Simulation summary

Task: estimate the PW91 result for the (001) tetragonal Ta2NbC3 surface (I4/mmm) (20.0 Å film) (remark: doubtful: it includes the strain energy of another functional's geometry).
Answer: surface formation energy 1.32 J m⁻²

Task: estimate the PET-OMat-S (machine-learned potential) result for the (11-20) trigonal ordered InP0.5As0.5 surface (P3m1) (8.4 Å film).
Answer: surface formation energy 0.44 J m⁻²

Q: What does PBEsol give for the (11-20) gray As surface (13.3 Å film) (remark: doubtful: it includes the strain energy of another functional's geometry)?
A: The surface formation energy is 0.79 J m⁻².

Task: estimate the PET-OMat-S (machine-learned potential) result for the (11-20) rhombohedral InAl4P3As2 surface (R3m) (4.0 Å film).
Answer: surface formation energy 0.58 J m⁻²

Task: estimate the PBEsol result for a (10-10) slab of bromellite (BeO) (4.7 Å film).
Answer: surface formation energy 1.19 J m⁻²

Q: What does PBEsol give for the (11-20) trigonal Cu2InGaO4 surface (P-3m1) (7.8 Å film)?
A: The surface formation energy is 0.85 J m⁻².

Task: estimate the LDA result for the (101) surface of Ta2Si (I4/mcm) (9.7 Å film).
Answer: surface formation energy 2.97 J m⁻²

Q: What does PW91 give for the (001) rocksalt AgCl surface (10.9 Å film)?
A: The surface formation energy is 0.18 J m⁻².

Task: estimate the PET-OMat-S (machine-learned potential) result for the (11-20) trigonal PtSeTe surface (P3m1) (9.8 Å film).
Answer: surface formation energy 0.78 J m⁻²

Task: estimate the PET-OMAD-S (machine-learned potential) result for the (11-20) surface of MgCdZn2S4 (P3m1) (3.9 Å film).
Answer: surface formation energy 0.39 J m⁻²

Task: estimate the PET-OMat-S (machine-learned potential) result for the (100) monoclinic Ru3Co4 surface (C2/m) (4.1 Å film).
Answer: surface formation energy 2.43 J m⁻²

Q: What does LDA give for the (010) orthorhombic FeNiB2 surface (Pmn21) (15.2 Å film) (remark: doubtful)?
A: The surface formation energy is 3.01 J m⁻².

Task: estimate the optB88-vdW result for the (110) monoclinic V2W3 surface (C2/m) (4.1 Å film) (remark: doubtful: it includes the strain energy of another functional's geometry).
Answer: surface formation energy 3.39 J m⁻²

Task: estimate the PET-OMat-S (machine-learned potential) result for the (110) c-BN surface (12.8 Å film).
Answer: surface formation energy 2.79 J m⁻²

Q: What does PBEsol give for the (100) monoclinic TaAs2 surface (C2/m) (12.2 Å film)?
A: The surface formation energy is 1.73 J m⁻².

Task: estimate the PBE result for the (010) surface of Ta3CN2 (Amm2) (9.2 Å film).
Answer: surface formation energy 3.04 J m⁻²

Task: estimate the r2SCAN result for the (101) tetragonal FeCu4Al5 surface (P4/mmm) (11.5 Å film) (remark: doubtful: it includes the strain energy of another functional's geometry).
Answer: surface formation energy 1.84 J m⁻²

Q: What does RPBE give for the (100) orthorhombic ordered PtGe0.5Si0.5 surface (Pmn21) (7.3 Å film) (remark: doubtful: it includes the strain energy of another functional's geometry)?
A: The surface formation energy is 1.09 J m⁻².

Task: estimate the r2SCAN result for the (010) monoclinic ordered Ga0.4Al0.6 surface (C2/m) (8.8 Å film) (remark: doubtful: it includes the strain energy of another functional's geometry).
Answer: surface formation energy 0.85 J m⁻²

Q: What does r2SCAN give for the (001) tetragonal LaNiBN surface (P4/nmm) (7.4 Å film)?
A: The surface formation energy is 0.96 J m⁻².

Q: What does revPBE give for the (001) rocksalt TiC surface (12.9 Å film) (remark: doubtful: it includes the strain energy of another functional's geometry)?
A: The surface formation energy is 1.47 J m⁻².
As measured, TiC (Fm-3m) has a mean surface energy of 1.19 J/m² (face).

Task: estimate the r2SCAN result for the (110) tetragonal NaYAgIn surface (P4mm) (5.1 Å film) (remark: doubtful: it includes the strain energy of another functional's geometry).
Answer: surface formation energy 0.61 J m⁻²

Q: What does r2SCAN give for the (110) L10 PdPt surface (13.6 Å film)?
A: The surface formation energy is 1.89 J m⁻².

Q: What does PBEsol give for the (100) tetragonal RhNiAs surface (P4/nmm) (3.6 Å film)?
A: The surface formation energy is 1.65 J m⁻².

Q: What does PBEsol give for the (100) monoclinic In3Ga2AlP6 surface (C2) (6.0 Å film)?
A: The surface formation energy is 0.79 J m⁻².

Task: estimate the PBEsol result for the (110) tetragonal Fe4CoPt5 surface (P4/mmm) (5.7 Å film).
Answer: surface formation energy 2.57 J m⁻²

Q: What does vdW-DF-cx give for the (100) monoclinic AlNbO4 surface (5.8 Å film) (remark: doubtful: it includes the strain energy of another functional's geometry)?
A: The surface formation energy is 0.91 J m⁻².

Task: estimate the PBEsol result for the (110) orthorhombic VPtNi surface (Pmmm) (6.4 Å film).
Answer: surface formation energy 2.33 J m⁻²

Q: What does PET-OMat-S (machine-learned potential) give for the (100) monoclinic NbReSi4 surface (C2/m) (4.0 Å film)?
A: The surface formation energy is 2.00 J m⁻².

Task: estimate the r2SCAN result for the (100) tetragonal LaIrNiAs2 surface (P4/nmm) (4.4 Å film) (remark: doubtful: it includes the strain energy of another functional's geometry).
Answer: surface formation energy 0.97 J m⁻²

Task: estimate the LDA result for the (110) cubic PtNiSi surface (F-43m) (9.7 Å film) (remark: doubtful: it includes the strain energy of another functional's geometry).
Answer: surface formation energy 2.03 J m⁻²

Q: What does PET-OMat-S (machine-learned potential) give for the (110) tetragonal HfTiNbN3 surface (I4mm) (6.6 Å film)?
A: The surface formation energy is 1.08 J m⁻².